We ran rVV10 on a neutral vacant Mo site (site 4 of 4) in ordered MoS0.5Se1.5 (Pmm2) (48 atoms/cell) (remark: doubtful: the moment doesn't fit the electron count, so bands are partly filled on this k-mesh) and found that its net μ_spin per cell is 1.83 Bohr magnetons and its maximum local spin moment is 0.131 Bohr magnetons.

We ran r2SCAN+rVV10 on Sc substituting for Ca (site 3 of 3) in Ca5Ga2N4 (P21/c) (1 in 20) (remark: doubtful: the moment doesn't fit the electron count, so bands are partly filled on this k-mesh) and found that its net μ_spin per cell is 2.705 Bohr magnetons and its maximum local spin moment is 0.054 Bohr magnetons.

We ran DD-RSH-CAM on a neutral vacant Cd site (site 1 of 6) in ordered Cd0.75Zn0.25S (P3m1) (48 atoms/cell) (remark: doubtful) and found that its net μ_spin per cell is 0.000 Bohr magnetons and its maximum local spin moment is 0.104 Bohr magnetons.

We ran DFT (r2SCAN) on Cd-site Mn (next to 3 S and 3 Se) in Cd4PbS3Se2 (C2/m) (1 of 12 replaced) and found that its net μ_spin per cell is 5 Bohr magnetons and its maximum local spin moment is 4.512 Bohr magnetons.

When a neutral Te-on-Bi antisite in a sheet of BiSiTe3 (30 atoms/cell) is calculated with HSE06+SOC (remark: doubtful), the net μ_spin per cell is 0.261 Bohr magnetons, the maximum local spin moment is 0.100 Bohr magnetons and the maximum absolute local orbital moment is 0.063 Bohr magnetons.

When B-site Fe in magnesium boron nitride (P6_3/mmc) (1 of 8 replaced) is calculated with r2SCAN+rVV10, the net μ_spin per cell is 3 Bohr magnetons and the maximum local spin moment is 3.129 Bohr magnetons.

When Cr substituting for In in chalcopyrite CuInS2 (I-42d) (1 in 8) is calculated with DFT (r2SCAN), the net μ_spin per cell is 3 Bohr magnetons and the maximum local spin moment is 3.177 Bohr magnetons.

When a neutral Te-on-Hg antisite in HgZn4S2Te3 (R3m) (40-atom cell) is calculated with DFT (r2SCAN), the net μ_spin per cell is 2 Bohr magnetons and the maximum local spin moment is 0.571 Bohr magnetons.

We ran SOGGA on a neutral vacant Mn site in CuMnRbTe2 (Imm2) (30 atoms/cell) and found that its net μ_spin per cell is 3.002 Bohr magnetons and its maximum local spin moment is 3.957 Bohr magnetons.

When O-site P (next to 1 Nb) in Li2NbO6Ta (Pmm2) (1 of 18 replaced) is calculated with DFT-PBEsol (remark: doubtful), the net μ_spin per cell is 0.500 Bohr magnetons and the maximum local spin moment is 0.202 Bohr magnetons.

When In-site Pb in Ga2In6O8Pt (Fm-3m) (1 of 12 replaced) is calculated with MS0 (remark: doubtful), the net μ_spin per cell is 0.459 Bohr magnetons and the maximum local spin moment is 0.079 Bohr magnetons.

We ran DFT (LDA) on Te-site Bi in AlCuSTe (Cc) (1 of 8 replaced) and found that its net μ_spin per cell is 0.924 Bohr magnetons and its maximum local spin moment is 0.418 Bohr magnetons.

When a neutral Cu-on-Pd antisite in PdCuGaO4 (Imma) (28-atom cell) is calculated with r2SCAN+D3(BJ)-ATM, the net μ_spin per cell is 3 Bohr magnetons and the maximum local spin moment is 0.826 Bohr magnetons.

We ran DFT (r2SCAN) on a neutral vacant Ca site in CaGeO8P2 (C2/c) (48 atoms/cell) and found that its net μ_spin per cell is 2 Bohr magnetons and its maximum local spin moment is 0.280 Bohr magnetons.

When As-site Sn in As2NaO7Sc (C2) (25% Sn substitution) is calculated with TPSS, the net μ_spin per cell is 1 Bohr magnetons and the maximum local spin moment is 0.609 Bohr magnetons.

When a neutral vacant O site (next to 1 As and 1 Mn) in AsH2MnO5 (C2/c) (36 atoms/cell) is calculated with DFT-PBEsol (remark: not the ground state), the net μ_spin per cell is 16 Bohr magnetons and the maximum local spin moment is 3.286 Bohr magnetons.

We ran DFT-PBEsol on a neutral vacant Fe site in Co3FeNi3Pt (R-3m) (32 atoms/cell) (remark: doubtful) and found that its net μ_spin per cell is 36.96 Bohr magnetons.

We ran PBEsol+SOC on a neutral native Rh interstitial in CsRhSe2 (P-3m1) (36 atoms/cell) and found that its net μ_spin per cell is 0.973 Bohr magnetons, its maximum local spin moment is 0.333 Bohr magnetons and its maximum absolute local orbital moment is 0.038 Bohr magnetons.

When a neutral vacant Sc site (site 2 of 4) in Al3N7Sc4 (Cm) (42 atoms/cell) is calculated with DFT-PBEsol (remark: doubtful), the net μ_spin per cell is 0.274 Bohr magnetons and the maximum local spin moment is 0.039 Bohr magnetons.

We ran DFT-PBEsol on a neutral vacant N site (next to 3 Hf and 2 Zr) in Hf2N4Zr (Cmcm) (42 atoms/cell) (remark: doubtful) and found that its net μ_spin per cell is 0.093 Bohr magnetons and its maximum local spin moment is 0.003 Bohr magnetons.

When Cl substituting for O (3-fold site) in NaNiAsO4 (R-3) (1 in 24) is calculated with EV93, the net μ_spin per cell is 11 Bohr magnetons and the maximum local spin moment is 1.627 Bohr magnetons.

When Te-site Sb (site 6 of 7) in Mo3SeTe7V (P3m1) (1 of 21 replaced) is calculated with DFT (r2SCAN), the net μ_spin per cell is 3.923 Bohr magnetons and the maximum local spin moment is 1.496 Bohr magnetons.

We ran DFT-PBEsol on O-site S (site 1 of 3) in Ba2LaO6Ru (P-1) (1 of 24 replaced) (remark: not the ground state) and found that its net μ_spin per cell is 12 Bohr magnetons and its maximum local spin moment is 1.632 Bohr magnetons.

We ran PBEsol+SOC on Sr-site Y in AlBaFO4Sr2 (I4/mcm) (1 of 8 replaced) and found that its net μ_spin per cell is 0.999 Bohr magnetons, its maximum local spin moment is 0.456 Bohr magnetons and its maximum absolute local orbital moment is 0.013 Bohr magnetons.